We ran vdW-DF on the (11-20) face of CaPtP (P-6m2, No. 187) (16.1 Å thin film) (remark: doubtful: it includes the strain energy of another functional's geometry) and found that its specific surface energy is 1.1 J/m².
When the (10-11) surface of W7Ni6 (R-3m) (4.1 Å film) is calculated with vdW-DF3-opt1 (remark: doubtful: it includes the strain energy of another functional's geometry), the specific surface energy is 3.3 J/m².
We ran DFT-r2SCAN on the (100) surface of BaRhIrSn2 (I-4m2) (4.4 Å film) and found that its specific surface energy is 1.0 J/m².
When the (10-10) face of BaRhPt₂Ga₄ (R-3m, No. 166) (6.1 Å thin film) is calculated with DFT-HSE06 (remark: doubtful: it includes the strain energy of another functional's geometry), the specific surface energy is 1.2 J/m².
When the (110) face of Rh₄PtAl₅ (P4/mmm, No. 123) (8.3 Å thin film) is calculated with DFT-HSE06 (remark: doubtful: it includes the strain energy of another functional's geometry), the specific surface energy is 1.9 J/m².
When the (001) face of HfTiN (C2/m, No. 12) (4.8 Å thin film) is calculated with DFT-r2SCAN, the specific surface energy is 1.9 J/m².
When the (110) face of TiNbRu₂ (P4/mmm, No. 123) (10.8 Å thin film) is calculated with DFT-PBEsol, the specific surface energy is 2.6 J/m².
When the (110) face of Nb₄RhPt₃ (P4/mmm, No. 123) (3.9 Å thin film) is calculated with DFT-HSE06 (remark: doubtful: it includes the strain energy of another functional's geometry), the specific surface energy is 2.5 J/m².
We ran r2SCAN+rVV10 on the (11-20) face of Na₂LiCoH₆ (P-3m1, No. 164) (5.0 Å thin film) and found that its specific surface energy is 0.5 J/m².
We ran DFT-HSE06 on the (0001) face of Nb₂W₅ (R-3m, No. 166) (19.3 Å thin film) (remark: doubtful: it includes the strain energy of another functional's geometry) and found that its specific surface energy is 3.8 J/m².
When the (001) face of MnP-type NiSi (13.8 Å thin film) is calculated with DFT (LDA) (remark: doubtful: it includes the strain energy of another functional's geometry), the specific surface energy is 2.3 J/m².
We ran DFT-PBEsol on the (100) face of Cu₃In (I4/mmm, No. 139) (7.6 Å thin film) and found that its specific surface energy is 1.4 J/m².
We ran r2SCAN+SOC on the (110) face of Pd₃In₂Sb (Cmcm, No. 63) (12.2 Å thin film) (remark: doubtful: it includes the strain energy of another functional's geometry) and found that its specific surface energy is 0.9 J/m².
When the (10-10) surface of Sc6MoAs2 (P-62m) (12.6 Å film) is calculated with PET-OMAD-S (machine-learned potential), the specific surface energy is 1.0 J/m².
When the (110) surface of V2NiCu (P4/mmm) (5.3 Å film) is calculated with DFT-r2SCAN, the specific surface energy is 2.6 J/m².
When the (110) face of Al₂AsBi (I-42d, No. 122) (4.3 Å thin film) is calculated with DFT-HSE06, the specific surface energy is 0.5 J/m².
When the (010) face of Mn₃ReO₆ (P2₁/c, No. 14) (5.2 Å thin film) is calculated with DFT-PBEsol (remark: not the ground state), the specific surface energy is 0.9 J/m².
When the (010) face of PbCdSnTe₃ (Imm2, No. 44) (9.4 Å thin film) is calculated with DFT-HSE06 (remark: doubtful: it includes the strain energy of another functional's geometry), the specific surface energy is 0.2 J/m².
When the (10-11) face of Na₃Bi (P-3c1, No. 165) (10.3 Å thin film) is calculated with PET-OMat-S (machine-learned potential), the specific surface energy is 0.4 J/m².
When the (001) surface of Zr3Sn (Cmcm) (10.3 Å film) is calculated with DFT-HSE06 (remark: doubtful: it includes the strain energy of another functional's geometry), the specific surface energy is 1.6 J/m².
When the (100) face of RbCa₂Cl₅ (Immm, No. 71) (4.2 Å thin film) is calculated with DFT-HSE06, the specific surface energy is 0.1 J/m².
When the (100) surface of Sr5Ga2 (C2/c) (9.0 Å film) is calculated with DFT-PBEsol, the specific surface energy is 0.5 J/m².
We ran DFT-HSE06 on the (010) surface of AgInTe2 (Pna21) (9.1 Å film) and found that its specific surface energy is 0.2 J/m².
When the (11-20) face of Rh₃Cu (R-3m, No. 166) (13.3 Å thin film) is calculated with DFT-PBEsol, the specific surface energy is 2.7 J/m².
We ran DFT-HSE06 on the (100) face of Tl₂MnSiSe₄ (I-42m, No. 121) (7.9 Å thin film) (remark: not the ground state) and found that its specific surface energy is 0.1 J/m².
We ran DFT-HSE06 on the (010) face of BiMnSe₃ (P2₁/m, No. 11) (5.5 Å thin film) (remark: doubtful: it includes the strain energy of another functional's geometry) and found that its specific surface energy is 0.2 J/m².
When the (11-20) face of HgGeSe (P3m1, No. 156) (7.9 Å thin film) is calculated with DFT-r2SCAN (remark: doubtful: it includes the strain energy of another functional's geometry), the specific surface energy is 0.1 J/m².
When the (001) face of ScGe₂ (Cmcm, No. 63) (3.8 Å thin film) is calculated with DFT-r2SCAN, the specific surface energy is 0.9 J/m².
When the (110) face of Ti₂CrAg (P4/mmm, No. 123) (6.4 Å thin film) is calculated with PET-OMat-S (machine-learned potential), the specific surface energy is 1.8 J/m².
We ran MACE-MPA-0 (machine-learned potential) on the (001) face of Co₅Ga₆ (Immm, No. 71) (12.0 Å thin film) and found that its specific surface energy is 1.5 J/m².
When the (100) surface of La2Sc2Bi2P (I4/mmm) (12.1 Å film) is calculated with DFT-r2SCAN, the specific surface energy is 0.8 J/m².
When the (10-10) face of bcc V (11.1 Å thin film) is calculated with DFT-PBEsol, the specific surface energy is 3.0 J/m². As measured, V (bcc, Im-3m) has a mean surface energy of 2.5 J/m².